First-principles data

| formula | space group | method | result |
|---|---|---|---|
| Ac1 O6 Rh1 Sr3 | R-3c | r2SCAN | n-type DOS effective mass 13 m_0; effective conduction band density of states (300 K) 1.2e+21 cm⁻³; energy offset of the second conduction band from the first 0.00 eV; hole mass 3.5 m_0; hole DOS mass mdh 7.0 m_0; 300 K effective density of valence-band states NV 4.6e+20 cm⁻³ |
| Cu1 In1 S5 Sb2 | Cmc21 | r2SCAN | n-type DOS effective mass 0.34 m_0; effective conduction band density of states (300 K) 5.1e+18 cm⁻³; energy offset of the second conduction band from the first 0.33 eV; hole mass 1.1 m_0; hole DOS mass mdh 2.0 m_0; 300 K effective density of valence-band states NV 6.9e+19 cm⁻³ |
| C12H12N4NiO4 | Fddd | r2SCAN+rVV10 | n-type DOS effective mass 6.4 m_0; effective conduction band density of states (300 K) 4.1e+20 cm⁻³; separation between the lowest conduction band and the next one of the same spin 0.00 eV; hole DOS mass mdh 13 m_0; 300 K effective density of valence-band states NV 1.2e+21 cm⁻³; separation of the two highest valence bands in the VBM spin channel 0.01 eV |
| Cr2 Na3 S6 Y1 | C2/m | r2SCAN | n-type DOS effective mass 8.8 m_0; effective conduction band density of states (300 K) 6.6e+20 cm⁻³; separation between the lowest conduction band and the next one of the same spin 0.03 eV; hole mass 8.6 m_0; hole DOS mass mdh 11 m_0; 300 K effective density of valence-band states NV 8.9e+20 cm⁻³ |
| Pr6CoBr10 | P-1 | r2SCAN+rVV10 | n-type DOS effective mass 9.2 m_0; effective conduction band density of states (300 K) 7e+20 cm⁻³; separation between the lowest conduction band and the next one of the same spin 0.17 eV; hole mass 4.1 m_0; hole DOS mass mdh 3.0 m_0; 300 K effective density of valence-band states NV 1.3e+20 cm⁻³ |
| Br1 Cd1 Cl1 | P3m1 | r2SCAN+rVV10 | n-type DOS effective mass 0.33 m_0; effective conduction band density of states (300 K) 4.8e+18 cm⁻³; energy offset of the second conduction band from the first 2.58 eV; hole mass 1.8 m_0; hole DOS mass mdh 5.0 m_0; 300 K effective density of valence-band states NV 2.8e+20 cm⁻³ |
| Cs3RbAu2Sb2 | Pm | r2SCAN+rVV10 | n-type DOS effective mass 0.50 m_0; effective conduction band density of states (300 K) 8.9e+18 cm⁻³; energy offset of the second conduction band from the first 0.44 eV; hole mass 1.7 m_0; hole DOS mass mdh 1.6 m_0; 300 K effective density of valence-band states NV 5.1e+19 cm⁻³ |
| TcF6 | Pnma | r2SCAN+rVV10 | n-type DOS effective mass 6.8 m_0; effective conduction band density of states (300 K) 4.4e+20 cm⁻³; separation between the lowest conduction band and the next one of the same spin 0.00 eV; separation between the spin-up and spin-down conduction band minima 0.44 eV; hole mass 9.5 m_0; hole DOS mass mdh 8.0 m_0 |